Simulation summary

GGA-PBEsol predicts that cubic Ge1 Mn1 Rh1 Ti1 (No. 216) (remark: without LO-TO splitting) has a top zone-centre optical mode of 261 cm^-1.
GGA-PBEsol predicts that RbHg2InTe4 (I222) (remark: without LO-TO splitting) has a top zone-centre optical mode of 191 cm^-1.
EAM (force field) predicts that orthorhombic Ta11 W1 (No. 65) (remark: without LO-TO splitting) has a top zone-centre optical mode of 166 cm^-1.
GGA-PBEsol gives monoclinic Fe2 Ni1 Pd3 (No. 12) (remark: without LO-TO splitting) a top zone-centre optical mode of 243 cm^-1.
MACE-MPA-0+D3(BJ) (machine-learned potential) predicts that monoclinic ordered MoSSe0.5Te0.5 (No. 8) (remark: without LO-TO splitting) has a top zone-centre optical mode of 410 cm^-1.
GGA-PBEsol gives monoclinic Ge1 Mg2 O8 Sn2 (No. 12) (remark: without LO-TO splitting) a top zone-centre optical mode of 725 cm^-1.
PET-OMat-S (machine-learned potential) predicts that Au6GeBi2 (P-3m1) (remark: doubtful: it relaxed to a cell whose proportions differ from the given one's by over 8%; without LO-TO splitting) has a top zone-centre optical mode of 174 cm^-1.
GGA-PBEsol predicts that YScSb2 (P-3m1) (remark: without LO-TO splitting) has a top zone-centre optical mode of 252 cm^-1.
PET-MAD-S 1.6 (machine-learned potential) gives orthorhombic Ba1 Ga2 Ge2 (No. 63) (remark: without LO-TO splitting) a top zone-centre optical mode of 242 cm^-1.
GGA-PBEsol gives Pb3SSe2 (C2/c) (remark: without LO-TO splitting) a top zone-centre optical mode of 184 cm^-1.
GGA-PBEsol predicts that orthorhombic Te1 Ti5 (No. 65) (remark: without LO-TO splitting) has a top zone-centre optical mode of 271 cm^-1.
MACE-MPA-0 (machine-learned potential) gives Mg2Pd3As2 (C2/m) (remark: doubtful: it relaxed to a cell whose proportions differ from the given one's by over 8%; without LO-TO splitting) a top zone-centre optical mode of 228 cm^-1.
GGA-PBEsol gives tetragonal ordered In0.2Al0.8P (No. 82) (remark: without LO-TO splitting) a top zone-centre optical mode of 436 cm^-1.
GGA-PBEsol gives trigonal ordered Ga0.75Al0.25P0.25Sb0.75 (No. 156) (remark: without LO-TO splitting) a top zone-centre optical mode of 344 cm^-1.
GGA-PBEsol predicts that monoclinic Cu1 Ga1 Pt4 (No. 12) (remark: without LO-TO splitting) has a top zone-centre optical mode of 237 cm^-1.
GGA-PBEsol gives Y3PtAl3Si2 (P-62m) (remark: without LO-TO splitting) a top zone-centre optical mode of 342 cm^-1.
MACE-MPA-0 (machine-learned potential) gives RuCuAl2 (Fm-3m) (remark: without LO-TO splitting) a top zone-centre optical mode of 321 cm^-1.
EAM (force field) gives tetragonal Mo4 Ta3 (No. 139) (remark: without LO-TO splitting) a top zone-centre optical mode of 225 cm^-1.
GGA-PBEsol gives tetragonal Au1 Cu2 S4 Si1 (No. 121) (remark: without LO-TO splitting) a top zone-centre optical mode of 498 cm^-1.
r²SCAN gives orthorhombic Mn1 Ni5 Zn6 (No. 71) (remark: without LO-TO splitting) a top zone-centre optical mode of 265 cm^-1.
PET-OMat-S (machine-learned potential) gives Zr6NbRh5 (Immm) (remark: without LO-TO splitting) a top zone-centre optical mode of 208 cm^-1.
GGA-PBEsol gives tetragonal Mn1 Pd1 Si2 Y1 (No. 119) (remark: without LO-TO splitting) a top zone-centre optical mode of 421 cm^-1.
MACE-MPA-0 (machine-learned potential) predicts that cubic Ba1 In1 Sr1 (No. 216) (remark: without LO-TO splitting) has a top zone-centre optical mode of 85 cm^-1.
GGA-PBEsol predicts that Ti3Pt2NiSi3 (P3m1) (remark: without LO-TO splitting) has a top zone-centre optical mode of 344 cm^-1.